DFT results

crystal, symmetry, system, theory, remark, result
Li2TiN2, P-3m1, "ε = +2.4% along [1-100], all other strain components zero", r²SCAN, -, calculated lowest direct band-gap energy E_dir 1.628 eV
PbMgSSe, C2/m, -, GGA-PBEsol, -, V/N 27 Å^3/atom
Sr2GeO4, I4/mmm, under biaxial strain of +1% in the (001) plane, rigid-ion Morse (force field), -, energy difference ΔE with respect to the unstrained lattice 1.605 meV per atom; half-trace of the in-plane stress tensor (compression negative) 1.897 GPa
half-Heusler LiAlSn, F-43m, -, DFT-LDA, without LO-TO splitting, highest-frequency Γ mode without LO–TO splitting 287 cm^-1